First-principles data

[DFT (r2SCAN)] In_P near the interface of pseudomorphic In0.5Ga0.5As on InP(001), 2.1 Å into the InP from interface 1, at a site bonded to 4 In (remark: one site in one model; the same calculation in HSE06 missed its lab check): defect effective U parameter centered on charge state +1 = 0.26 eV, defect effective U parameter centered on charge state 0 = 0.29 eV, defect effective U parameter centered on charge state -1 = 0.42 eV
[DFT (r2SCAN)] amorphous 2:1:3 indium-gallium-zinc oxide, O atom (neighbours Ga at 1.87 Å (which has 5 O), Zn at 1.95 Å (4 O), In at 2.03 Å (5 O); 2.87 Å from the defect) at interstitial H (charge -1; as H on metal; nearest metals Zn at 1.5 Å, Zn at 1.8 Å, Zn at 1.9 Å, Zn at 2.9 Å and Zn at 3.4 Å) (remark: such values missed their lab check; a learned potential made the glass; usually not the lowest form at this charge; includes a lasting rearrangement of the glass): C_Q (e²qQ/h) of ¹⁷O = 4.24 MHz, EFG asymmetry parameter η = 0.30
[r2SCAN+rVV10] initially unpassivated ruthenium (10-10) surface with bromine adsorbed to an areal density of 8.7 atoms/nm², reaction 1/2 Br2(g) → Br(surface), 0.92 nm² cell (remark: this method missed its lab check; r2SCAN+rVV10's magnetism here may be an artefact): average reaction energy from zero to this coverage = -2.39 eV, avg. reaction energy, initial coverage 6.5 nm⁻², final coverage as stated = -1.91 eV
[DFT (r2SCAN)] a-In-Ga-O (cation ratio In:Ga = 1:2), In atom (bonded to 5 O; 3.25 Å from the defect) at interstitial H (charge -1; as H on metal; nearest metals Ga at 1.7 Å, In at 1.9 Å, Ga at 3.1 Å, Ga at 3.2 Å and In at 3.2 Å) (remark: not checked against measurements; a learned potential made the glass; usually not the lowest form at this charge; includes a lasting rearrangement of the glass; without the cell's charged background, about 0.2 eV higher per unit of positive charge; with the core hole its sign may differ): initial-state chemical shift of the In 1s binding energy from its mean in the defect-free film = 0.19 eV, initial-state indium 1s core-electron binding energy minus that of the same atom without the defect = -0.03 eV
[PBEsol on HSE06 geometries] o-HfO2 in No. 29, Ti–H defect pair (Ti_Hf–H_i), charge -2, spin 1/2, about C1 symmetry, nucleus: Hf with 7 O at 2.05 to 2.22 Å, 3.4 Å from the atom with the most spin (remark: hardly checked against measurements for such a metal; the electron may be partly the host's own; the isotropic part lacks core polarization): ¹⁷⁷Hf isotropic hyperfine parameter a_iso = 7.50 MHz, ¹⁷⁷Hf dipolar HFC A_dip (A∥ = A_iso + 2A_dip) = -0.12 MHz
[r2SCAN ΔSCF on r2SCAN+rVV10 geometries] (0001)-oriented wurtzite-phase ZnO, surface-hydroxylated to 5.6 bridging OH groups/nm², C atom (in C2H5; bonded to 3 H and C) of reacted GaEt3 (split into C4H10Ga (on O) and C2H5 (on Zn)), coverage 0.92 per nm² (remark: its lab check passed, but had no case like this; the slab has an unscreened polarization field; the slab's own field lowers the top's lines by roughly 0.2 eV against the substrate's; other products may be lower): BE(C 1s) relative to E_vac of the surface prior to adsorption (single-line experimental calibration) = 287.56 eV
[LC-ωPBE-D3(BJ)/SMD//B3LYP-D4] the aqueous cleavage of the Si-O bond of Si(OH)3-OH by water, 6 further explicit waters, in pure water, associative path (remark: this method missed its lab check; the change with temperature is unreliable): log10 of the per-bond transition state theory rate in s⁻¹ at 80 °C in pure H2O = 0.1, log10 of the per-bond transition state theory rate in s⁻¹ at 160 °C in pure H2O = 0.5
[one-shot HSE06 on r2SCAN+rVV10 orbitals and geometries] free-standing (011) slab of polar orthorhombic (Pca21) Hf0.5Zr0.5O2 with 8 cation layers, polar axis c, Hf and Zr in alternate planes, at -1.5% biaxial strain, bare (remark: this method missed its lab check; it may have no barrier to the lower form; only metastable; the k-mesh can miss a band edge): bulk-referenced ionization potential of the positively polarized surface = 6.03 eV, ionization energy from the bulk VBM at the negative polar surface = 8.07 eV
[HSE06 ΔSCF on r2SCAN+rVV10 geometries] bare m-ZrO2(-111) surface, C atom (bonded to 2 H, C and S) of intact adsorbed BuSH, coverage 0.75 per nm² (remark: its lab check passed, but had no case like this; at best metastable, as a reacted form is lower): BE(C 1s) relative to E_vac of the surface prior to adsorption (single-line experimental calibration) = 290.77 eV
[HISS] MgO, C atom occupying an O lattice site (C_O), net spin 2 μB at charge 0 and 1 μB at charge -1 (remark: such values missed their lab check): Franck–Condon shift dFC in charge state 0, from the geometry of charge state -1 = 1.27 eV, HR factor, q = 0, starting at the q = -1 geometry = 19, ħω_eff, charge state q = 0, along the 0/-1 configuration coordinate = 60 meV, Franck–Condon shift dFC in charge state -1, from the geometry of charge state 0 = 1.29 eV, HR factor, q = -1, starting at the q = 0 geometry = 19, ħω_eff, charge state q = -1, along the 0/-1 configuration coordinate = 61 meV
[DFT (r2SCAN)] iridium interstitial in amorphous Ta3N5, charge +1, Fermi level at mid-gap, mean over cells' lowest sites (remark: not checked against measurements; a learned potential made the glass): solution energy relative to bulk Ir = 0.35 eV, dissolution energy with respect to a free Ir atom = -6.75 eV
[ωB97M-V/SMD//B3LYP-D4 with no outer waters] aqueous conversion of [WO2(C6H4NO2)(OH)2]⁻ (distorted octahedral, singlet, ligand bound by 1 carboxyl O and 1 ring N) to [WO3(C6H4NO2)]⁻ (trigonal bipyramidal, singlet, ligand bound by 1 carboxyl O and 1 ring N), balanced by liquid water; ligand, in any protonation state: picolinate (remark: not checked against measurements): Gibbs energy change under standard-state conditions at 25 °C = 13.8 kJ/mol
[DFT (r2SCAN)] amorphous In-Ga-Zn oxide (In:Ga:Zn = 10:1:1), In atom (with a share of the trapped electrons; neighbours O at 2.09, 2.10, 2.10 and 2.32 Å; nearest metal In at 3.02 Å; 2.13 Å from the defect) at an O vacancy holding one H (charge -1; as H on metal; the missing O was bonded to 2 In and 1 Ga; nearest metals In at 1.6 Å, In at 2.1 Å, Ga at 2.4 Å, Zn at 3.6 Å and In at 3.9 Å) (remark: not checked against measurements; a learned potential made the glass; it may ionize in a larger cell; metals trap two of the electrons, and in HSE06 such forms are almost never as stable as charge +1; without the cell's charged background, about 0.2 eV higher per unit of positive charge; with the core hole its sign may differ): initial-state chemical shift of the In 1s binding energy from its mean in the defect-free film = 0.20 eV, initial-state indium 1s core-electron binding energy minus that of the same atom without the defect = 0.12 eV
[rev-vdW-DF2] a parallel bilayer of MgCl2 on SnS2 in AbC AbC stacking, sites lettered from the bottom, anions in capitals, strained to a common lattice (remark: not checked against measurements): calculated energy band gap = 1.49 eV
[r2SCAN on HSE06 geometries] quartz-type GeO2, Al–H defect pair (Al_Ge–H_i), charge +1, spin 1/2, about C1 symmetry, nucleus: O with 1 Al at 1.70 Å and 1 Ge at 1.73 Å, 2.7 Å from the atom with the most spin (remark: HSE06, which gave the structure, may spread the hole too far): eQV_zz/h at the ¹⁷O nucleus = -4.75 MHz, net unpaired spin inside the atomic Voronoi polyhedron = 0.170 electrons
[RPBE ΔSCF on r2SCAN+rVV10 geometries] adsorbate-free W(110), surface W atom (bonded to 10 W, and to O of the adsorbate; 0.1 Å above the adsorbate-free surface's top heavy atom; one of 3 alike) beside reacted Si(nPr)(OMe)3 (split into C5H13O2Si (on W) and CH3O (on W)), coverage 0.67 per nm² (remark: its lab check passed, but had no case like this; other products may be lower): W 4f7/2 core-level binding energy (CLBE, Fermi-level reference, aligned to one measured peak) = 31.42 eV, W 4f7/2 core-level shift with respect to the substrate line = 0.03 eV
[DFT (r2SCAN)] niobium interstitial in amorphous MoN, relaxed from the largest voids, mean over sites (remark: a learned potential made the glass): q_Bader(Nb) at the energy minimum = 1.81 e, Nb Bader volume at the local minimum = 11.3 Å³, magnetic moment on Nb at its relaxed site = 0 Bohr magnetons, nearest-neighbour distance from Nb at its equilibrium position = 2.07 angstrom
[harmonic transition-state theory on rev-vdW-DF2] AlH(CH3)2(ads) → AlH(CH3)(ads) + CH3(ads) on Al/Cu-terminated θ CuAl2(101) (remark: this method missed its lab check on barriers; it probably has a faster way to split): log10 of the rate constant of the forward reaction in s⁻¹ at 200 °C = 9.3, log10 of the rate constant of the forward reaction in s⁻¹ at 300 °C = 9.8, log10 of the rate constant of the forward reaction in s⁻¹ at 400 °C = 10.1, log10 of the site-normalized backward rate constant in s⁻¹ at unit coverages, 300 °C = 9.1, base-10 logarithm of the reactive sticking coefficient at 300 °C = 0.0
[r2SCAN+rVV10] short-circuited Pt(111)/wurtzite Al0.67Sc0.33N(0001)/Pt(111) capacitor, 8 cation planes thick, ordered alloy with zigzag chains of the rarer cation, fcc Pt strained to fit the film, abrupt single-domain model, polarized from bottom to top, with one N vacancy in the layer of cation plane 2 from the bottom, one per 55 Å², neutral cell, planes counted from the interface that the polarization points away from (remark: not checked against measurements): plane-resolved DOS at E = EF in cation plane no. 1 = 0.019 per eV per cation, plane-resolved DOS at E = EF in cation plane no. 2 = 0.0099 per eV per cation, plane-resolved DOS at E = EF in cation plane no. 3 = 0.00093 per eV per cation, plane-resolved DOS at E = EF in cation plane no. 4 = 0.00019 per eV per cation, plane-resolved DOS at E = EF in cation plane no. 5 = 0.00034 per eV per cation, plane-resolved DOS at E = EF in cation plane no. 6 = 0.00072 per eV per cation
[rev-vdW-DF2] stack of two MoSSe monolayers with opposing dipoles (S-Mo-Se/Se-Mo-S) in the AbA BcB arrangement, at +2% biaxial strain, sites lettered from the bottom, anions in capitals (remark: not checked against measurements): absolute VBM position (referenced to the vacuum above) = -5.959 eV, CBM energy referenced to the top-surface vacuum level = -4.933 eV
[DFT (PBEsol)] dimerized Si(100) slab (2×1 reconstruction, one terminal H per dimer atom), band of the symmetric B-H stretch of BH2 bonded to B (one mode per cell) at the reacting site after the step Si-H* + B2H6 → Si-B2H5* + H2, 1.2 nm² cell (remark: not checked against measurements; the product may have lower forms; rough, from few k-points): IR intensity per cell summed over both in-plane directions = 140 km/mol
[HISS] interstitial hydrogen near the interfaces of SiO2 with the two polar faces of 4H-SiC (model 3), 1.2 Å into the amorphous SiO2 from interface 1, the Si face, (0001), of 4H-SiC against SiO2, bonded to 1 C at charge +1, bonded to 1 Si at charge -1, Fermi level at the VBM of 4H-SiC, against H2 molecules (remark: one site in one model; not checked against measurements): formation energy for a defect charge of +1 = -2.26 eV, formation energy for a defect charge of 0 = -0.21 eV, formation energy for a defect charge of -1 = 2.95 eV
[DFT (r2SCAN)] amorphous In-Ga-Zn oxide (In:Ga:Zn = 2:1:2), Zn atom (bonded to 4 O; 3.78 Å from the defect) at interstitial H (charge -1; as a hydroxyl; nearest metals Zn at 2.4 Å, In at 2.5 Å, Zn at 2.6 Å, Zn at 3.0 Å and In at 3.0 Å) (remark: such values missed their lab check; a learned potential made the glass; it may ionize in a larger cell; metals trap two of the electrons, and in HSE06 such forms are almost never as stable as charge +1; includes a lasting rearrangement of the glass): electric quadrupole interaction constant C_Q(⁶⁷Zn) = -19.7 MHz, EFG asymmetry parameter η = 0.41
[r2SCAN-D4/SMD//B3LYP-D4] breaking of the Si-O bond in a cluster model of SiO2, SiF3-OSiH3, on reaction with OH⁻ in the aqueous phase, 4 further explicit waters, etchant at 1 mol/L, associative path (remark: this method missed its lab check; in ωB97M-V/SMD it lies below a neighboring minimum, so is no barrier from that side): Gibbs free energy of TS3 (2 H transfers) relative to the separated reactants at 25 °C = -28.5 kJ/mol, Gibbs free energy of the fourth transition state (H transfer) relative to the separated reactants at 25 °C = -29.3 kJ/mol
[ωB97X-D3(BJ)] gas-phase oxidative addition Ir(MeCp) + SiHCl3 → IrH(SiCl3)(MeCp): q(Ir) (Hirshfeld, reactant 1) = 0.03 e, bond distance d(Si–H) (reactant 2, reacting bond) = 1.47 angstrom, Si-H Mayer BO (reacting bond, reactant 2) = 0.94, Si Hirshfeld charge (reactant 2) = 0.35 e
[r2SCAN ΔSCF on HSE06 geometries] amorphous HfO2 on amorphous SiO2, Si atom (bonded to 4 O at 1.57 to 1.64 Å; bonded to the added O; 0.3 Å into the amorphous SiO2 from the interface) at interstitial O (charge -2; 1.1 Å into the amorphous HfO2 from the interface) in a stack (remark: atoms' shifts narrowly missed their lab check; one small model of the interface; the frozen core made Si's shifts 12% too large in test molecules): ΔBE (Si 2p, same atom, with defect minus without) = -1.49 eV
[r2SCAN+rVV10] wurtzite Zn0.67Mg0.33O with Ge on 4.17% of the cation sites and compensating vacancies on 4.17% of the cation sites, stress-free, one quasi-random Zn28Mg16Ge2O48 cell (remark: not checked against measurements): ε⊥(0) relative to c at fixed strain = 7.45, low-frequency dielectric constant for E ∥ c, clamped cell = 8.80
[PW6B95-D3(BJ)//ωB97X-D3(BJ)] the gas-phase ligand exchange MoO2(acac)2 + SiH2Cl2 → MoO2(acac)Cl + SiH2ClOC(CH3)(CHC(CH3)(O)), acac: acetylacetonate (remark: not checked against measurements; part of the path wasn't followed, so the barrier may be higher): activation enthalpy ΔH‡ at 298 K for the singlet pathway from isolated reactants = 74.2 kJ/mol
[r2SCAN+rVV10] non-crystalline SiO2 with 1 mol of OH per 6 mol of Si (simulation cell Si36O75H6), reaction Si-OH + H2S → Si-SH + H2O of one molecule with one Si-OH bond, at one 1.62 Å bond picked as typical, with the attacked Si bonded to 4 O, and the leaving O to 1 H and 1 Si at an angle of 114° to the bond (remark: barely checked against measurements; the glass is a bond-switching model; probably about 0.2 eV too low, to judge by coupled cluster on molecules; the highest of 2 saddles): TS energy (relative to the isolated molecule and bare glass) = 1.41 eV, activation energy relative to the molecule's lowest-energy state next to the bond = 1.91 eV
[LC-ωPBE-D3(BJ)/SMD//B3LYP-D4] the aqueous cleavage of the Sn-O bond of Sn(CH3)(OH)2-OSn(OH)2CH3 (a cluster model of a tin-oxo resist) by two HF, 3 further explicit waters, etchant at 1 mol/L, its parts already together, an alternative to the lowest path found, a path on which the metal first binds the new group (remark: this method missed its lab check; the metal has fewer neighbors than in many solids, so may react far more easily than its film; the metal may hold too few waters; ωB97M-V's barriers on metals are below measured ones; forms with a further bridge, which can be much lower, were left out): ΔG‡(25 °C, largest rise from reactants or any earlier minimum) = 37.5 kJ/mol
[DFT (r2SCAN)] AlOs in No. 221, K diffusing by the vacancy mechanism, on Os's site, paired with a vacancy of Os (remark: this method missed its lab check; an upper bound): diffusion activation energy at constant vacancy concentration = 2.41 eV
[r2SCAN+rVV10] (10-10) surface of AlN with one NH2 group bound to each outermost aluminum atom and one hydrogen atom to each outermost nitrogen atom, Si atom (in SiH3; bonded to 3 H, and to N of the surface) of the adsorbed product of the step N-H* + SiH3(NiPr2) → N-SiH3* + HNiPr2, coverage 1.08 per nm² (remark: the product may have lower forms): shortest Si–H bond = 1.49 angstrom, distance from Si to its farthest bonded H neighbor = 1.50 angstrom, Si–N(surf) bond length = 1.72 angstrom, height above the topmost non-hydrogen atom of the adsorbate-free surface = 1.4 angstrom